First-principles data

RPBE//rev-vdW-DF2 run on the reaction CH3CCH* → CH3C* + CH* on Si-terminated Mo3Si(110) (remark: not checked against measurements) finished: ΔE_rxn (species adsorbed separately) = 0.52 eV
detailed balance with unit sticking on r2SCAN+rVV10//rev-vdW-DF2 run on CH₃I/NiSi(111) with mixed Ni/Si termination (remark: the same calculation in rev-vdW-DF2 missed its lab check on binding energies) finished: log10 k_des (s⁻¹) at 200 °C = 8.1, log10 k_des (s⁻¹) at 300 °C = 9.2, log10 k_des (s⁻¹) at 400 °C = 10.0
r2SCAN + Landauer transport run on H-doped (10-13)[1-210] symmetric tilt grain boundary in hcp Ru, interstitial solute, 4.5×10¹⁴ atoms/cm² (remark: this method missed its lab check on pure metals' clean boundaries; may not be converged) finished: ΔRA relative to the clean boundary = 0.026 fΩ m², Sharvin-corrected specific resistance = 0.344 fΩ m², average electron reflection coefficient = 37.7 %, areal Landauer conductance = 1.094 ×10¹⁵ S/m²
HSE06 (partly with r2SCAN force constants) + T-matrix and Boltzmann transport run on zinc blende AlP in F-43m, Sn_Al center, charge state +1, free-carrier scattering neglected, defect concentration 1 × 10²⁰ cm⁻³ (remark: the same calculation in r2SCAN missed its lab check on dopants that give free carriers; the defect's scattering is probably a little low) finished: average phonon-defect scattering rate at 1 THz = 0.50 ns⁻¹, average phonon-defect scattering rate at 1.5 THz = 4.0 ns⁻¹, average phonon-defect scattering rate at 2 THz = 29 ns⁻¹, average phonon-defect scattering rate at 3 THz = 190 ns⁻¹, average phonon-defect scattering rate at 4 THz = 75 ns⁻¹, average phonon-defect scattering rate at 6 THz = 53 ns⁻¹
r²SCAN run on Co-substituted m-phase HfO₂ (P21/c) with a Co cation fraction of 3.12% and a compensating O-vacancy fraction of 1.56%, σ = 0, single SQS configuration, Hf₃₁CoO₆₃ (remark: not checked against measurements) finished: theoretical E_gap (counting any defect levels) = 2.28 eV
one-shot HSE06 on r2SCAN+rVV10 orbitals and geometries run on a free-standing (100) film of 6 cation layers cut from brookite (Pbca) TiO2, indexed on a 9.2 × 5.4 × 5.1 Å cell, at -2% biaxial strain, bare (remark: this method missed its lab check; the k-mesh can miss a band edge) finished: ionisation energy I from bulk E_v (mean of top and bottom faces) = 8.62 eV
HSE06 run on Hf on In's site with added H near the interface of amorphous Al2O3 on bixbyite In2O3(001), 3.7 Å into the bixbyite In2O3 from interface 1 (remark: one site in one model) finished: M_tot (spin) for charge state +2 = 0.00 μB
r²SCAN run on PbCdCa in P-62m, relaxed using the r2SCAN functional finished: v_F (Fermi-surface average) = 5.28 ×10⁵ m/s
r2SCAN + spin-orbit coupling + Boltzmann transport with a constant mean free path run on PdP₃ in Im-3, relaxed using the r2SCAN functional (remark: the same calculation in r2SCAN missed its lab check) finished: n_H(295 K) from the magnitude of the mean Hall coefficient = 1.45 ×10²² cm⁻³, μ_H(295 K) per nm of mean free path = 1.71 cm²/(V s)
HSE06 ΔSCF on r2SCAN geometries run on diamond (C), O_C-Sn_C associate, charge 0, atom: Sn with 1 O at 1.88 Å and 6 C at 1.90 to 2.49 Å, part of the defect (remark: such values missed their lab check, which had only other elements) finished: Sn 3d BE shift referenced to the tin-on-carbon defect with charge 0 = 0.20 eV
r2SCAN-D4/SMD//B3LYP-D4 run on cleavage of the B–F bond of [B(OH)F₂-F]⁻ by OH⁻ in water, dissociative mechanism, 3 additional explicit waters, etchant concentration 1 mol/L (remark: this method missed its lab check; continuum solvation is poor at so high a charge) finished: free energy of the pre-reaction complex with respect to the isolated reactants at 25 °C = 26.6 kJ/mol, Gibbs energy of the first transition state relative to the separated reactants (B-F breaks, 25 °C) = 75.1 kJ/mol, free-energy change at 25 °C from the separated reactants to the intermediate with the bond broken and the site left vacant = 60.7 kJ/mol, Gibbs free energy of TS2 (B–O bond formation) relative to the separated reactants at 25 °C = 76.6 kJ/mol, Gibbs energy ΔG of the post-reactive complex relative to the reactants at infinite separation (25 °C) = -7.7 kJ/mol
r2SCAN on r2SCAN+rVV10 geometries run on amorphous InGaZnO₄ surface at a coverage of 6.9 OH per nm², O atom (bonded to 2 O) of intact adsorbed O3, surface coverage 0.86 nm⁻² (remark: one small patch, and a learned potential made the glass; the surface is metastable, as it has a lower form; a bond of the surface opens) finished: net Bader charge of the oxygen atom in the ground state = -0.06 e
r2SCAN-D4//ωB97X-D3(BJ) run on gaseous Rh(OH)2⁺, singlet, cation of: dihydroxorhodium (remark: a ground state's spin is unsure) finished: singlet–triplet splitting ΔE_ST (triplet minus singlet, no ZPE) = 0.04 eV, ΔE_el (quintet − singlet) = 0.08 eV
scalar-relativistic Hartree-Fock run on isolated neutral Rb–Pb atom pair, spin treatment: unrestricted, state: lowest found (remark: unlike r2SCAN's) finished: net unpaired electron count at an internuclear distance of 0.35 Å = 3, net unpaired electron count at an internuclear distance of 0.6 Å = 3, net unpaired electron count at an internuclear distance of 2.2 Å = 3
r2SCAN+rVV10 run on polar Pca2₁ ZrO₂ with cation-site fractions of 6.25% In and 6.25% Ta, σ = 0, one Zr₂₈In₂Ta₂O₆₄ SQS supercell, coherent polarization reversal with polar/spacer layer exchange (remark: not checked against measurements; another path to the same state is lower) finished: polarisation switching barrier = 86.8 meV per formula unit
HSE06 at r2SCAN's lattice run on sapphire (Al₂O₃), Y_Al-Hᵢ associate, C1 geometry, q = +1 finished: H–O bond length at the defect = 0.986 Å, H···O distance from the defect H atom to the nearest acceptor it points toward = 1.727 Å
ωB97M(2)//PBE0-D3(BJ) run on the gas-phase reaction PH2(NMe2) → PH3 + MeN=CH2 (remark: not checked against measurements) finished: enthalpy of activation at 298 K (one step) = 327.3 kJ/mol
scalar-relativistic r2SCAN run on an isolated pair of neutral Hf and Au atoms, lowest electronic state found, spin-unrestricted (remark: spin-contaminated, so the true ground state's may differ) finished: net unpaired electron count at an internuclear distance of 1.6 Å = 1, net unpaired electron count at an internuclear distance of 2.2 Å = 1
harmonic transition-state theory on optB88-vdW//rev-vdW-DF2 run on the reaction Mo(CO)2* → Mo(CO)* + CO* on Mo/N-terminated β-Mo2N(001) (remark: the same calculation in rev-vdW-DF2 missed its lab check on barriers; the surface itself rearranges; the saddle has no imaginary mode on a rigid slab) finished: log10(k_1/s⁻¹), forward step, T = 200 °C = 2.4, log10(k_1/s⁻¹), forward step, T = 300 °C = 4.3, log10(k_1/s⁻¹), forward step, T = 400 °C = 5.6
ωB97M-V//ωB97X-D3(BJ) run on the gas-phase dissociation LaCl2Br⁺ → LaCl2 + Br⁺ (remark: not checked against measurements) finished: E_diss at 0 K = 6.65 eV
LDA run on vacancy-compensated monoclinic P21/c HfO₂ (12.5 cation% Al, 3.12% of O sites vacant) with the dopants in successively filled adjacent cation layers perpendicular to [010] of the polar phase, σ = 0, Hf₂₈Al₄O₆₂ supercell (remark: not checked against measurements) finished: pseudocubic short-axis length = 5.038 Å, intermediate pseudocubic lattice constant = 5.082 Å, largest pseudocubic lattice parameter = 5.223 Å
HSE06 run on Ru₃Y₂Ge₅ in Ibam, r2SCAN-optimized geometry with lattice parameters c < a < b (remark: this method found a gap on its coarse mesh, which may be false) finished: resistivity–mean free path product for transport along a, constant-λ approximation = 86.0 ×10⁻¹⁶ Ω m², resistivity–mean free path product for transport along b, constant-λ approximation = 321 ×10⁻¹⁶ Ω m², resistivity–mean free path product for transport along c, constant-λ approximation = 48.5 ×10⁻¹⁶ Ω m², resistivity-mean free path product ρλ in the constant-λ approximation (from the orientationally averaged conductivity) = 84.8 ×10⁻¹⁶ Ω m²
ωB97X-D3(BJ) run on gaseous Cu(OH)2, name: dihydroxocopper finished: E_ZPE = 0.708 eV, minimum harmonic frequency ω_min = 104 cm^-1, maximum harmonic wavenumber ν̃_max = 3888 cm^-1
r2SCAN+rVV10 run on La-substituted m-phase Hf₀.₅Zr₀.₅O₂ (P21/c) with a La cation fraction of 6.25% and a compensating O-vacancy fraction of 1.56%, σ = 0, single SQS configuration, Hf₁₅Zr₁₅La₂O₆₃ finished: ρ = 7.874 g/cm3, effective polar-mode frequency = 333 cm^-1